| compound | space group | theory | remark | E_form [eV/atom] |
|---|---|---|---|---|
| La₂Pt₆Zn | P3̄m1 | vdW-DF-cx | doubtful: it includes the strain energy of another functional's geometry | -0.86 |